crystal	case	theory	remark	optical effective mass of holes m*$_{opt}$ [m0]	ħω_p [eV]
InAlP2 (P-4m2) with Mg on 12.5% of the In sites (1.4×10²¹ cm⁻³)	ordered alloy, periodic array of neutral dopants, at the undoped r2SCAN lattice, no spin-orbit coupling	HSE06 on r2SCAN geometries	this method missed its lab check	0.712	1.62
carbon-doped cubic BN (space group F-43m), 6.25% N-site substitution, 5.3×10²¹ cm⁻³	non-SOC calculation, ordered array of neutral impurities, host at its undoped r2SCAN lattice constants	LAK on r2SCAN geometries	the same calculation in HSE06 missed its lab check; the mass is rough, as the band is strongly mixed	0.779	3.07
Si (Fd-3m) with Be on 0.781% of the Si sites (3.9×10²⁰ cm⁻³)	periodic array of neutral dopants, at the undoped r2SCAN lattice, no spin-orbit coupling	HSE06 on r2SCAN geometries	this method missed its lab check; the mass is rough, as the band is strongly mixed	0.393	1.65
Si$_{3}$Ge (P-4m2) with a substitutional Tl concentration of 7.5×10²⁰/cm³ (6.25% of Ge lattice sites)	ordered alloy, periodic dopants in charge state q = 0, undoped lattice parameters from r2SCAN, w/o SOC	r2SCAN meta-GGA	the same calculation in HSE06 missed its lab check	0.353	1.72
AlSb (F-43m) with Si on 3.12% of the Sb sites (5.4×10²⁰ cm⁻³)	periodic array of neutral dopants, at the undoped r2SCAN+rVV10 lattice, no spin-orbit coupling	LAK on r2SCAN geometries	the same calculation in HSE06 missed its lab check	0.424	1.32
Si$_{3}$Ge (P-4m2) with a substitutional In concentration of 3.8×10²⁰/cm³ (3.12% of Ge lattice sites)	ordered alloy, periodic dopants in charge state q = 0, undoped lattice parameters from r2SCAN, w/o SOC	TASK on r2SCAN geometries	the same calculation in HSE06 missed its lab check	0.318	1.28